Simulation summary

GGA-PBEsol gives orthorhombic SnBi2Se4 (Cmme) a configurational energy (I-4m2 ordering taken as zero) of -2.277 meV per atom.

DFT-LDA gives tetragonal FeNiB2 (I41md) (remark: doubtful: it includes the strain energy of another functional's geometry) a configurational energy (I-4m2 ordering taken as zero) of -8.965 meV per atom.

DFT-LDA gives orthorhombic In3Sb2As (C2221) a configurational energy (I-4m2 ordering taken as zero) of -6.501 meV per atom.

AM05 gives orthorhombic MgZn2O3 (C2221) a configurational energy (I-4m2 ordering taken as zero) of -2.470 meV per atom.